Calculated properties

PBEsol gives Bi2SiTh3 (P-3m1) a G-modulus of 37 GPa and a Young's modulus E of 97 GPa. r2SCAN gives B4HoV (Pbam) a G-modulus of 208 GPa and a Young's modulus E of 475 GPa.